## AsP (space group P-3m1), at 6 GPa
vdW-DF-C09 results
remark: without LO-TO splitting
highest zone-center phonon: 420 cm-1

## GePb2C2Sn (space group I-4m2)
PET-OMat-S (machine-learned potential) results
remark: without LO-TO splitting
highest zone-center phonon: 538 cm-1

## Ge2SiN4 (space group Imma)
r2SCAN results
remark: without LO-TO splitting
highest zone-center phonon: 902 cm-1

## trigonal YGeTe3 (space group P-31m), keeping the ScGeTe3 lattice
rVV10 results
remark: without LO-TO splitting
highest zone-center phonon: 272 cm-1

## hexagonal CuRu2 (space group P-6m2)
r2SCAN results
remark: without LO-TO splitting
highest zone-center phonon: 281 cm-1

## cubic RuTa3 (space group Pm-3n)
PET-OMAD-S (machine-learned potential) results
remark: without LO-TO splitting
highest zone-center phonon: 247 cm-1

## tetragonal CdSiN2 (space group I-42d)
HSE06 results
remark: without LO-TO splitting
highest zone-center phonon: 929 cm-1

## trigonal Mo2Ti2S5Se3 (space group P3m1), [11-20], [1-100] shear strain component = +1.12%
r2SCAN+D3(BJ) results
remark: without LO-TO splitting
highest zone-center phonon: 446 cm-1

## cubic ZnCdPdSc (space group F-43m)
PBEsol results
remark: without LO-TO splitting
highest zone-center phonon: 233 cm-1

## rhombohedral Pt2HfS6 (space group R-3)
rev-vdW-DF2 results
remark: without LO-TO splitting
highest zone-center phonon: 333 cm-1

## tetragonal NiCoTe2O2 (space group P4mm), (001) biaxial strain, ε = +1.2%
PBEsol results
remark: without LO-TO splitting
highest zone-center phonon: 551 cm-1

## monoclinic CdK2SiS4 (space group C2)
PET-OMAD-S+D3(BJ) (machine-learned potential) results
remark: without LO-TO splitting
highest zone-center phonon: 516 cm-1